{"formula": "Si(100)-(2×1), with one Cl on each dimer atom versus methylated amorphous SiO2 (a model of SiOCH), with 2.8 Si-CH3 and 1.4 OH per nm²", "case": "initial uptake of tricarbonyl(2,3-dimethylbutadiene)ruthenium with no inhibitor, precursor at 10 Pa", "xc": "transition-state theory on r2SCAN+rVV10 (no better than guessing on published processes)", "remark": "this method missed its lab check on sticking probabilities; first steps on ideal surfaces, not a film's selectivity; one patch of a glass that a learned potential made; the limits are for a further step that takes 1 s or no time; the slab may have a lower form; this approach missed its lab check on selectivity; uptake on Cl-terminated Si may be too low; uptake on SiOCH may be too low", "lower-limit uptake-rate ratio of chlorine-passivated silicon to SiOCH at 250 °C (log10 scale)": -5.2, "lower-limit uptake-rate ratio of chlorine-passivated silicon to SiOCH at 350 °C (log10 scale)": -3.9, "upper limit of log10 selectivity (ratio of uptake rates) for Cl-terminated Si over SiOCH at 250 °C": -3.6, "upper limit of log10 selectivity (ratio of uptake rates) for Cl-terminated Si over SiOCH at 350 °C": -1.3}
{"formula": "model 4 of SiO2 on polar 4H-SiC surfaces", "case": "C atom (bonded to 1 O at 1.40 Å and 3 C at 1.63 to 1.67 Å; bonded to the added O; 0.9 Å into the 4H-SiC from the interface at the Si face (0001) of 4H-SiC) at a C dangling bond (backed by three C, a C on a Si site of the top layer) with added OH (charge 0; 0.2 Å into the amorphous SiO2 from the interface at the Si face (0001) of 4H-SiC) in a stack", "xc": "HSE06 ΔSCF", "remark": "atoms' shifts narrowly missed their lab check; one small model of the interface", "C 1s CLS vs. the same atom with the defect absent [eV]": 1.50}
{"formula": "orthorhombic HfO2", "sg": "Pca21, no. 29", "case": "Si_Hf–O_i, most stable configuration of each charge state", "xc": "HSE", "remark": "not checked against measurements", "formation energy relative to the unstrained crystal at -1.5% hydrostatic volume strain, defect charge 0 [meV]": 89, "formation energy relative to the unstrained crystal at +1.5% hydrostatic volume strain, defect charge 0 [meV]": -104, "E_form(ε_biax = -2%) − E_form(ε_biax = 0), (001) plane, q = 0 [meV]": 378, "E_form(ε_biax = +2%) − E_form(ε_biax = 0), (001) plane, q = 0 [meV]": -486, "strain-induced shift in formation energy for charge state q = 0, uniaxial stress along [100], ε = -1% [meV]": 52, "strain-induced shift in formation energy for charge state q = 0, uniaxial stress along [100], ε = +1% [meV]": -73}
{"formula": "(CH3)3CNH* → (CH3)3CN* + H* on the Si-terminated Mo3Si(110) surface", "xc": "harmonic transition-state theory on optB88-vdW//rev-vdW-DF2", "remark": "the same calculation in rev-vdW-DF2 missed its lab check on barriers", "decadic logarithm of the forward rate coefficient in s⁻¹ at 200 °C": 1.9, "decadic logarithm of the forward rate coefficient in s⁻¹ at 300 °C": 3.9, "decadic logarithm of the forward rate coefficient in s⁻¹ at 400 °C": 5.3, "base-10 logarithm of the per-site reverse rate constant in s⁻¹ at 300 °C and unit coverages": 5.0}
{"formula": "substitutional F on the O site in amorphous In-Ga-O (In:Ga = 3:1)", "xc": "HISS", "remark": "a learned potential made the glass; not checked against measurements", "std. dev. of ΔEr among sites (O vacancy filling, reactant ½F2, charge state +2 to +1, Fermi level at the CB minimum) [eV]": 0.45}
{"formula": "a free-standing (110) film of 4 cation layers cut from rutile (P42/mnm) TiO2", "case": "2×1 cell, with 1 NH3 taken up on each face per 38 Å² cell", "xc": "one-shot HSE06 on r2SCAN+rVV10 orbitals and geometries", "remark": "not checked against measurements; sensitive to the arrangement of H", "ionization potential change ΔI compared with the bare slab (bulk valence band top to vacuum level, both faces averaged) [eV]": -1.88}
{"formula": "gaseous Si(OH)(OtBu)2", "case": "name: bis(tert-butoxo)(hydroxo)silicon", "xc": "ωB97M-V without VV10//ωB97X-D3(BJ)", "μ_tot [D]": 0.78}
{"formula": "polar o-HfO2 with 3.12% of the cations replaced by Ca and 1.56% of the O sites left vacant as compensation", "case": "(111) film biaxially strained by 0%, one Hf31CaO63 SQS, P reversal in 32 f.u., lowest path found, path unconstrained", "xc": "r2SCAN+rVV10", "volume per cation site (TS) [Å³]": 33.59, "theoretical E_gap (at the transition state) [eV]": 4.39}